Simulation summary

H in place of one Ti atom 1.3 Å below the Si-terminated C49-TiSi2(021) surface, axes a < c < b, H sits at the side of the vacancy, whose formation is included by r²SCAN+rVV10 on rescaled rev-vdW-DF2 geometries (remark: the same calculation in rev-vdW-DF2 missed its lab check on pure metals; the real surface would probably be partly covered by its own adatoms; metastable, as the impurity lies lower away from the site) => defect formation energy of substitutional H at Ti site, referenced to gaseous ½ H2 and elemental solid Ti 3.12 eV, segregation energy ΔE_seg referenced to a like site 4.5 Å beneath the surface (negative values favour this site) -0.82 eV
reaction Ru(tmm)(CO)* → Ru(tmm)* + CO* on Al/Ru-terminated RuAl(110), tmm: trimethylenemethane by harmonic transition-state theory on optB88-vdW//rev-vdW-DF2 (remark: the same calculation in rev-vdW-DF2 missed its lab check on barriers) => log10 kf(200 °C) in s⁻¹ 9.9, log10 kf(300 °C) in s⁻¹ 10.3, log10 kf(400 °C) in s⁻¹ 10.7, log10 kb (s⁻¹ per site, unit coverages) at 300 °C 8.2
Co (P63/mmc, #194), freestanding 1.84 nm (11-20) film, 15 atomic layers by r²SCAN on rescaled PBEsol geometries (remark: not checked against measurements) => excess energy with respect to bulk at 0 K 0.174 eV/atom, energy relative to bulk, normalised to the nominal surface area (T = 0 K) 2.44 J/m²
amorphous oxide of In and Zn in the atomic ratio 2:1, O atom (bonded to 1 In and 3 Zn; 3.54 Å from the defect) at interstitial H (charge +1; as a hydroxyl; nearest metals In at 2.6 Å, Zn at 2.6 Å, In at 2.7 Å, In at 2.7 Å and In at 3.0 Å) by r2SCAN (remark: such values missed their lab check; a learned potential made the glass; includes a lasting rearrangement of the glass) => NQCC C_Q for ¹⁷O -1.37 MHz, asymmetry ηQ of the quadrupole coupling tensor 0.37
amorphous oxide of In and Zn in the atomic ratio 1:5, In atom (with a share of the trapped electrons; neighbours O at 2.19, 2.22, 2.23 and 2.23 Å; nearest metal Zn at 3.05 Å; 2.12 Å from the defect) at an O vacancy (charge 0; the missing O was bonded to 1 In and 3 Zn; nearest metals In at 2.1 Å, Zn at 2.2 Å, Zn at 2.5 Å, Zn at 2.7 Å and Zn at 3.1 Å) by HSE06 ΔSCF on r²SCAN geometries (remark: not checked against measurements; a learned potential made the glass; it may ionize in a larger cell) => In 3d core-level binding energy shift relative to the In average in the defect-free film -1.18 eV
H adsorbed on the Al/Rh-terminated (110) surface of RhAl with 3.0 preadsorbed Cl atoms per nm², 1.01 nm² cell by rev-vdW-DF2 (remark: this method missed its lab check on clean surfaces) => formation energy relative to H2(g) -0.53 eV, shift in adsorption energy vs. the clean surface (positive if weaker) -0.04 eV
wurtzite GaN (P63mc), Ca on Ga's site next to Si on Ga's site, charge +1, spin 1/2, about C1 symmetry, nucleus: Ca with 4 N at 2.20 to 2.26 Å, part of the defect, 2.26 Å from the atom with the most spin by HSE06 (remark: the isotropic part lacks core polarization) => Ca-43 hyperfine principal value with the smallest modulus -9.27 MHz, Ca-43 hyperfine principal value with the intermediate modulus -9.33 MHz, largest principal ⁴³Ca hyperfine interaction constant by absolute value -29.8 MHz
wurtzite ZnO with Zr on 2.08% of the cation sites and compensating vacancies on 2.08% of the cation sites, stress-free, one quasi-random Zn46ZrO48 cell by LDA (remark: the same calculation in r2SCAN+rVV10 missed its lab check) => high-frequency dielectric constant perpendicular to the c axis 4.97, ion-clamped dielectric constant parallel to c 5.02
substitutional Zr on the Nb site in amorphous NbN, mean over sites by r2SCAN (remark: a learned potential made the glass) => QTAIM charge of Zr 1.88 e, volume enclosed by the zero-flux surfaces around Zr 11.9 Å³, magnetic moment per Zr atom 0 μB, minimum interatomic distance to Zr 2.18 Å
amorphous In-Ga-Zn oxide (In:Ga:Zn = 1:4:1), O atom (bonded to 4 Ga at 1.86 to 2.27 Å), defect-free, quenched sample 4 by r2SCAN (remark: such values missed their lab check; a learned potential made the glass) => NQCC C_Q for ¹⁷O -3.48 MHz, asymmetry ηQ of the quadrupole coupling tensor 0.13
surface dissociation step CH3* + * → CH2* + H* on Co/Si-terminated CoSi2(110) by r²SCAN+rVV10//rev-vdW-DF2 (remark: the same calculation in rev-vdW-DF2 missed its lab check) => energy barrier for the surface reaction from the adsorbed initial state 0.55 eV
O vacancy near the interface of monoclinic ZrO2(001) on amorphous SiO2, 4.6 Å into the amorphous SiO2 from interface 2, at a site bonded to 2 Si, Fermi level at the VBM of monoclinic ZrO2, against O2 molecules by HSE06 (remark: one site in one model; not converged with the cell's size; not checked against measurements) => formation energy of the defect with charge q = +2 1.21 eV
reaction Ir(EtCp)(cod)* + O* → Ir(cod)* + cyclo[C(CH2CH3)(O)CHCHCHCH]* on Ir(100), cod: 1,5-cyclooctadiene by harmonic transition-state theory on rev-vdW-DF2 (remark: this method missed its lab check on barriers; the path may rise further; only an estimate, as no saddle converged) => log10 of the site-normalized forward rate constant in s⁻¹ at unit coverages, 200 °C 8.3, log10 of the site-normalized forward rate constant in s⁻¹ at unit coverages, 300 °C 9.0, log10 of the site-normalized forward rate constant in s⁻¹ at unit coverages, 400 °C 9.5, log10 kb (s⁻¹ per site, unit coverages) at 300 °C -18.5
fluorinated (0001)-oriented alpha-phase Al2O3, fluorine areal density 10.2×10¹⁴ cm⁻², reaction Al* + 3 F* + 2 NH3(g) → Al vacancy + AlF(NH2)2(g) + 2 HF(g) at a top Al atom (originally bonded to 3 F and 3 O), in a rebuilt form of the surface, 1.37 nm² cell by ωB97M-V//r²SCAN+rVV10 (remark: r2SCAN+rVV10 missed its lab check on which materials etch; the surface has many rebuilt forms, and lower ones may exist) => overall reaction energy, normalized per atom removed 6.47 eV
the reaction MoOCl4* + SiI3* → MoOCl3* + SiClI3* on Mo/Si-terminated tetragonal MoSi2(110) by r²SCAN+rVV10//rev-vdW-DF2 (remark: this method puts whole depositions too far uphill) => ΔEr (each adsorbed species calculated separately) -0.25 eV
cuprite (Cu2O), Zn_Cu–Cl_O complex, in its lowest form at each charge by DD-r²SCAN (remark: the supercell may bias an open shell's anisotropy; not checked against measurements) => minimum eigenvalue of the elastic dipole tensor P(q = +1), electron chemical potential at the VBM (positive for a defect that expands the host) 13.3 eV, intermediate principal value of the force dipole tensor (elastic dipole, positive for dilation of the crystal) in the +1 charge state, EF at the valence band top 13.9 eV, largest elastic dipole eigenvalue at charge +1, Fermi energy at the valence-band maximum (positive if the lattice expands) 16.4 eV